Computed values

| formula | symmetry | system | theory | specific surface energy [J/m²] |
|---|---|---|---|---|
| Ni5Ag2 | C2/m | (100) surface, 5.1 Å film | EAM (force field) | 1.37 |